Calculated properties

Compound  Symmetry  System  Functional  Remark  Mean in-plane stress, positive in tension [GPa]
SrCu$_{2}$O$_{2}$  I4$_{1}$/amd  +1.5% (110) biaxial strain, out-of-plane dimension fixed  GGA-PBEsol  doubtful  3.417
half-Heusler MgCuSb  -  +3% (001) biaxial strain, out-of-plane dimension fixed  PBEsol+D3(BJ)  doubtful  5.146